Simulation summary

We ran HSE06 on r²SCAN geometries on an O atom (bonded to 2 In and 2 Zn; 3.37 Å from the defect) at interstitial H (charge +1; as a hydroxyl; nearest metals Zn at 2.5 Å, Zn at 2.6 Å, Zn at 2.6 Å, In at 2.7 Å and In at 3.2 Å) in low-density amorphous structure of InGaZnO₄ at 5.24 grams per cubic centimetre (remark: such values missed their lab check; a learned potential made the glass; includes a lasting rearrangement of the glass) and found that its quadrupole coupling C_Q of ¹⁷O is -1.81 MHz.